Calculated properties

| crystal | space group | case | method | remark | result |
|---|---|---|---|---|---|
| W | Pm-3n | B in an interstitial position, most stable site, B next to 7 W, B taken from α-rhombohedral B | r2SCAN | this method missed its lab check on heats of solution | solution energy (without zero-point energy) 1.89 eV |
| HfC | Fm-3m | Mg dopant on a Hf site, rich limits set by the pure elements or spontaneous vacancies, ignoring other compounds | optB86b-vdW on r2SCAN geometries | not checked against measurements | solution energy (Hf-rich, Mg from bulk Mg) 3.88 eV; solution energy (C-rich, Mg from bulk Mg) 2.46 eV |
| RuSi | Pm-3m | interstitial Co | PBEsol on r2SCAN geometries | not checked against measurements; a structure wasn't relaxed in its final electronic state | solution energy (against bulk Co) 5.49 eV |
| AuAl2 | Fm-3m | Cu dopant on an Al site, rich limits set by the pure elements or spontaneous vacancies, ignoring other compounds | RPBE on r2SCAN geometries | not checked against measurements | solution energy (Au-rich, Cu from bulk Cu) 0.13 eV; solution energy (Al-rich, Cu from bulk Cu) 0.76 eV |
| TiSi2 | Fddd | interstitial Re | RPBE on r2SCAN geometries | not checked against measurements; it pushes an atom of Ti off its site | solution energy (against bulk Re) 2.86 eV |
| MoSi2 | I4/mmm | Zr on Mo's site, rich limits set by the pure elements or spontaneous vacancies, ignoring other compounds | optB86b-vdW on r2SCAN geometries | not checked against measurements; may not be converged with the cell's size | solution energy (Mo-rich, Zr from bulk Zr) 0.95 eV; solution energy (Si-rich, Zr from bulk Zr) -0.42 eV |
| RuAl | Pm-3m | Br in an interstitial position, most stable site, Br next to 2 Al and 4 Ru, host Al displaced off the lattice sites, Br taken from Br2 gas | r2SCAN+rVV10 on rescaled r2SCAN geometries | not checked against measurements; the small cell strains the interstitial, raising its energy | solution energy (without zero-point energy) 6.83 eV; solution energy (with zero-point energy from r2SCAN) 6.87 eV |
| ZrC | Fm-3m | Sb on Zr's site, rich limits set by the pure elements or spontaneous vacancies, ignoring other compounds | r2SCAN | not checked against measurements | solution energy (Zr-rich, Sb from bulk Sb) 5.63 eV; solution energy (C-rich, Sb from bulk Sb) 4.48 eV |
| Mo3Si | Pm-3n | Sn in an interstitial position | optB86b-vdW on r2SCAN geometries | not checked against measurements; it pushes an atom of Si off its site | solution energy (against bulk Sn) 7.25 eV |
| Ti | P63/mmc | Ni in an interstitial position | RPBE on r2SCAN geometries | not checked against measurements | solution energy (against bulk Ni) 1.20 eV |
| an extra Ni atom in amorphous MgSiO3 | - | charge 0, mean over cells' lowest sites | r2SCAN+rVV10 on r2SCAN geometries | not checked against measurements; a learned potential made the glass; the glass settled further in some cells | solution energy (against bulk Ni) 2.33 eV; solution energy (against a free Ni atom) -2.52 eV |
| W2C | P-31m | Zn dopant on a W site, rich limits set by the pure elements or spontaneous vacancies, ignoring other compounds | PBEsol on r2SCAN geometries | not checked against measurements | solution energy (W-rich, Zn from bulk Zn) 1.36 eV; solution energy (C-rich, Zn from bulk Zn) 1.25 eV |
| ZrN | Fm-3m | Be in an interstitial position | optB86b-vdW on r2SCAN geometries | not checked against measurements | solution energy (against bulk Be) 4.45 eV |
| TiAl3 | I4/mmm | Cr dopant on a Ti site | PBEsol on r2SCAN geometries | not checked against measurements | solution energy (against bulk Cr and bulk Ti) 1.22 eV |
| an extra Mo atom in amorphous Sc2O3 | - | charge +6, Fermi level at mid-gap, mean over cells' lowest sites | r2SCAN | not checked against measurements; a learned potential made the glass | solution energy (against bulk Mo) 0.59 eV; solution energy (against a free Mo atom) -5.02 eV |
| SnO2 with an amorphous structure | - | one triplet O2 molecule, at one cell's lowest site, centred 2.3 Å from the nearest atom of the undisturbed glass, closest contact O to O 2.39 Å | r2SCAN on r2SCAN+rVV10 geometries | not checked against measurements; a learned potential made the glass; the search can miss sites where the gas takes an electron or reacts | solution energy (from the free gas, negative if bound) 1.00 eV |